{"formula": "CsRbBr2F2", "sg": "I4mm", "case": "at 2 GPa", "xc": "DFT (LDA)", "calculated band gap [eV]": 2.16}